First-principles data

compound & space group & case & method & remark & result \\
\hline
amorphous SiO$_2$ surface bearing 4.1 OH groups per nm² & - & reaction O-[C5H13O2Si]* + MoOCl4 → O-MoOCl3* + [C5H13O2Si]Cl at a full inhibitor layer of trimethoxy(propyl)silane (bound by Si(nPr)(OMe)3 + H* → SiC5H13O2* + CH4O; 2.8 per nm²), 1.45 nm² supercell, gas pressure 10 Pa & transition-state theory on HSE06-D3(BJ)//r2SCAN+rVV10 & not checked against measurements; one patch of a glass that a learned potential made; the slab has a lower form; with estimated vibrations & log10(net TOF / s⁻¹) at 250 °C, without competing reactions -15.0; log10(net TOF / s⁻¹) at 400 °C, without competing reactions -11.9; log10(net TOF / s⁻¹) at 550 °C, without competing reactions -9.9 \\
gas-phase dissociative electron attachment e⁻ + ZrMeCl → ZrMe⁻ + Cl & - & - & ωB97M-V//ωB97X-D3(BJ) & not checked against measurements; a ground state's spin is unsure & thermodynamic threshold (T = 0 K) 4.54 eV \\
gaseous WO2Br⁺ & - & cation of: bromodioxotungsten & ωB97M-V//ωB97X-D3(BJ) & - & ground state multiplicity M 1 \\
amorphous In-Ga oxide (In:Ga = 3:1) & - & O atom (bonded to 2 In and 1 Ga; to 3 In and 1 Ga without the defect; 3.45 Å from the defect) at an O vacancy (charge 0; the missing O was bonded to 3 In and 1 Ga; nearest metals In at 1.9 Å, In at 2.2 Å, In at 2.5 Å, Ga at 3.1 Å and Ga at 3.5 Å) & r²SCAN & such values missed their lab check; a learned potential made the glass; it may ionize in a larger cell; includes a lasting rearrangement of the glass & ¹⁷O C_Q 4.40 MHz; η (EFG) 0.50 \\
wurtzite GaN doped with 8.33% Gd on the cation sites & - & (0001) epitaxial film, biaxial strain of +3%, alloy modelled by one Ga$_{44}$Gd$_4$N$_{48}$ SQS, spatially uniform P reversal passing through hexagonal BN-like layers & LDA & the same calculation in r2SCAN+rVV10 missed its lab check; real films switch at far lower fields & E$_c$ (intrinsic, max. path slope, forward) 31.0 MV/cm; intrinsic E$_c$ from the steepest slope of the path (backward) 31.0 MV/cm \\
C15 Al$_2$La & - & r2SCAN-optimized geometry & PBEsol + Boltzmann transport with a constant mean free path & not checked against measurements & Δρ$_⊥$/ρ$_0$ (orbital, averaged over three axes, Bλ = 100 T·nm) 1.8 %; Δρ$_⊥$/ρ$_0$ (orbital, averaged over three axes, Bλ = 1000 T·nm) 36 %; orbital Δρ/ρ (B ∥ I, three-axis average, Bℓ = 100 T nm) 0.59 %; orbital Δρ/ρ (B ∥ I, three-axis average, Bℓ = 1000 T nm) 13 % \\
the gas-phase ion-pair formation e⁻ + HCOOMe → OCH3⁻ + HCO⁺ + e⁻ & - & parent molecule: methyl formate & r2SCAN-D4//ωB97X-D3(BJ) & not checked against measurements & thermodynamic threshold (T = 0 K) 11.10 eV \\
surface-bound OH on the mixed Al/Rh-terminated (110) plane of RhAl & - & supercell area of 1.01 nm² & r2SCAN+rVV10//rev-vdW-DF2 & not checked against measurements & ΔE$_f$ per adsorbate at 1.0 nm^-2 vs. H$_2$O(g) and H$_2$(g), mean -0.76 eV; ΔE$_f$ per adsorbate at 4.0 nm^-2 vs. H$_2$O(g) and H$_2$(g), mean -0.86 eV \\
the gas-phase dissociative electron attachment e⁻ + MoBr(CO) → Mo(CO)⁻ + Br & - & - & ωB97M-V//ωB97X-D3(BJ) & not checked against measurements; a ground state's spin is unsure; spin-contaminated & thermodynamic threshold (T = 0 K) 3.36 eV \\
H–Si(110) (every top-layer Si singly H-terminated) & - & BCl3 adsorbed, surface cell area 1.25 nm² & ωB97M-V//r2SCAN+rVV10 & not checked against measurements & non-dissociative adsorption energy (negative if bound) -0.34 eV \\
bare, unpassivated amorphous InGaZnO$_4$ & - & Ru atom (bonded to 10 C, and to Zn of the surface) of intact adsorbed Ru(EtCp)2, at a coverage of 0.86/nm² & HSE06 ΔSCF on r2SCAN+rVV10 geometries & not checked against measurements; one small patch, and a learned potential made the glass; a bond of the surface opens; less sure for a transition metal in a compound & core-level Ru 3d5/2 binding-energy shift (relative to Ru bonded to 10 C in gaseous Ru(EtCp)2) 1.75 eV \\
gas-phase reaction Pb(OEt)2 → Pb(OH)(OEt) + C2H4 & - & - & transition-state theory on PBE0-D3(BJ) & not checked against measurements & log10[k∞(200 °C)/s⁻¹] -13.5; log10[k∞(300 °C)/s⁻¹] -8.8; log10[k∞(400 °C)/s⁻¹] -5.4 \\
gallium arsenide (GaAs) & F$\bar{4}$3m, cubic & As substituting for Ga at an extrinsic stacking fault (ESF) on (111), defect charge of 0 & r2SCAN (VASP) & - & Bader charge on As at the site closest to the fault plane 0.2 e; d$_{min}$(As–As) at the site nearest the fault plane 2.584 Å; As off-site displacement (site nearest the fault plane) 0.03 Å; QTAIM charge of As at a site remote from the fault 0.2 e; closest As–As contact distance (site distant from the fault plane) 2.598 Å; As off-site displacement (far from the fault plane) 0.00 Å \\
the reaction cyclo[CH(SiCl2)CHCHCHCH]* → (Cp)* + SiCl2* on Si-terminated C49-TiSi2(021) (axes a < c < b) & - & - & r2SCAN+rVV10//rev-vdW-DF2 & not checked against measurements & ΔE$_r$ (each adsorbed species calculated separately) -0.04 eV \\
hydrogenated amorphous silicon carbonitride (a-SiCN:H, 39 at.% H, Si$_{36}$N$_{22}$C$_{28}$H$_{54}$ cell) & - & reaction Si-CH3 + CH3OH → Si-OCH3 + CH4 of one molecule with one Si-CH3 bond, one bond chosen for a low TS, 1.87 Å long, coordination 2 N + 2 C at the attacked Si and 3 H + 1 Si at the leaving C, angles to the bond at that C 109°, 110°, 114° & PBE0-D3(BJ) on r2SCAN+rVV10 geometries & the glass is a bond-switching model & calculated E$_g$(Γ) before the molecule arrives 5.39 eV; calculated Γ-point electronic gap of the cell in the initial state (molecule in place, not yet reacted) 5.38 eV; calculated E$_g$(Γ) at the transition state 5.40 eV; calculated product-state energy gap of the cell at the Gamma point 5.41 eV \\
amorphous Al$_2$O$_3$ surface bearing 7.2 OH groups per nm² & - & reaction [C4H10O3Si]H* + MoCl5 → [C4H10O3Si]MoCl4* + HCl at a full inhibitor layer of butyltrihydroxysilane (bound by Si(nBu)(OH)3 + OH* → SiC4H11O3* + H2O; 3.6 per nm²), less one molecule per cell,, 1.11 nm² supercell, gas pressure 10 Pa & transition-state theory on optB88-vdW//r2SCAN+rVV10 & not checked against measurements; one patch of a glass that a learned potential made; the reference layer relaxed to a lower form; the slab has a lower form; with estimated vibrations & log10(k/s⁻¹) from the adsorbed state at 400 °C 6.5 \\